Computed values

Within PBEsol, cleavage through a sheet of As on Co sites in the (0001) plane of cobalt (space group P63/mmc) (As areal density 4.78 nm⁻², i.e. 1 per 4 in-plane primitive cells, uncharged cell, interlayer spacing 1.98 Å at the cut) is found to have a largest atomic magnetic moment (at a rigid opening of 0.25 Å) of 1.70 μB, a largest atomic magnetic moment (at a rigid opening of 0.45 Å) of 1.72 μB, a largest atomic magnetic moment (at a rigid opening of 0.51 Å) of 1.73 μB, a largest atomic magnetic moment (at a rigid opening of 0.65 Å) of 1.74 μB, a largest atomic magnetic moment (at a rigid opening of 0.9 Å) of 1.75 μB and a largest atomic magnetic moment (at a rigid opening of 1.4 Å) of 1.76 μB.